First-principles data

According to spin-polarised G0W0@HSE06, Zn<sub>2</sub>CoMnO<sub>4</sub> (Pm, No. 6) (start: HSE06) has a separation between the conduction band edge and the lowest unoccupied d level in G₀W₀ starting from HSE06 of 2.82 eV.
At the r2SCAN level, YNb<sub>2</sub>O<sub>6</sub> (Pnma, No. 62) shows a mass density of 5.60 g/cm3, a formation energy ΔE<sub>cp</sub> relative to the most competing phases of 44 meV atom⁻¹, an energy of cohesion of 6.98 eV atom⁻¹ and a N(E<sub>F</sub>) of 0.11 per eV per atom.
According to r²SCAN+rVV10, HgInSe (R-3m, No. 166) has a formation energy from the elements of -0.4 eV atom⁻¹.
At the r²SCAN+rVV10 level, MgIn2SnTe4 (I-42m) shows a V/N of 32 Å³/atom.
According to r²SCAN+U, Cu<sub>2</sub>NiWO<sub>5</sub> (C2, No. 5) has a mass density of 6.59 g/cm3 and a formation energy ΔE<sub>cp</sub> relative to the most competing phases of 120 meV atom⁻¹.
According to r2SCAN, CdI2-type nickel dioxide has a mass density of 4.90 g/cm3 and an energy of cohesion of 4.33 eV atom⁻¹.
According to HSE06, Mg2(BO3)(OH) (P21) has a calculated E<sub>gap</sub> of 6.1 eV.
According to r2SCAN, HfMnZn<sub>2</sub> (P-3m1, No. 164) has a maximum on-site magnetic moment of 4.14 μB, a saturation magnetisation μ_0M_s of 0.00 T, an abs(P(E<sub>F</sub>)) of 0.00 % and an energy of the lowest non-ferromagnetic order relative to the ferromagnetic state of -28 meV per magnetic atom.
According to PBEsol+DMFT at 600 K with a fixed double counting, VPdGe<sub>2</sub> (P2<sub>1</sub>/m, No. 11) (double counting: fixed, bands: pbesol, kelvin: 600) has a relative DMFT spectral weight of the magnetic ions at the poorer gap edge (taken as 0 for no gap or a gap set by a wide band) of 0.00 %.
According to r2SCAN, a (311) slab of Fe<sub>3</sub>Ge (Fm-3m, No. 225) has a work function φ of 4.4 eV.
According to r2SCAN, antiperovskite Mn<sub>3</sub>RhN has a compression modulus of 158 GPa.
At the r2SCAN level, Cu<sub>3</sub>ScO<sub>6</sub> (P2<sub>1</sub>/c, No. 14) shows a calculated E<sub>gap</sub> of 0.8 eV.